We ran r2SCAN on HSE06 geometries on Si on N's site next to Ti on Si's site in β-Si3N4 in P63/m (charge +2, spin 3/2, on the N site with 3 Si at a mean 1.74 Å, about Cs symmetry, nucleus: N with 3 Si at 1.72 to 1.76 Å, 3.34 Å from the atom with the most spin, mean of 2 alike) (remark: the ground state is unsure; in a test radical the isotropic part was over 25% off the all-electron value) and found that its isotropic hyperfine parameter A_iso of ¹⁴N is 5.55 MHz and its axial part b of the ¹⁴N hyperfine interaction (A∥ = a_iso + 2b) is 0.59 MHz.